La4AgC [C2/c, monoclinic] | DFT (r2SCAN) | unscreened Drude ħω_p: 1.97 eV | minimum unscreened plasma energy over polarizations: 1.81 eV | lowest plasmon energy: 10.59 eV | −ε1/ε2 at 633 nm: 0.23 | solar absorptance αs (opaque): 42 % | daylight transmission at 10 nm thickness: 33 %